PBE predicts that BiLuO6Te (space group P21212) has a ΔE_f of -1.82 eV per atom.
r²SCAN+rVV10 gives BLiO2 (space group I-42d) a ΔE_f of -2.60 eV per atom. In experiments on BLiO2 (P21/c), the formation enthalpy is -1019.2 kJ/mol (298.15 K).
HSEsol predicts that As2BaInLi (space group I-4m2) has a ΔE_f of -0.93 eV per atom.
r²SCAN gives LiMn2As2 (space group I4/mmm) a ΔE_f of -0.48 eV per atom.
r²SCAN predicts that MnPdGe (space group P-62m) has a ΔE_f of -0.40 eV per atom.
PBE predicts that AuNaO2 (space group C2/m) has a ΔE_f of -0.78 eV per atom.
r²SCAN+rVV10 predicts that Ba2OS (space group R-3m) has a ΔE_f of -2.55 eV per atom.
r²SCAN+rVV10 predicts that Hf2N4Sn (space group Fd-3m) has a ΔE_f of -1.30 eV per atom.